Computed values

Calculations on Hf8C4ON3 in R-3m with DFT (r2SCAN) yield an absorption cross section per unit volume of a small sphere in water from 400 to 700 nm of 37 μm²/μm³ and an absorption cross section per unit volume of a small sphere in water from 700 to 1350 nm of 4.7 μm²/μm³.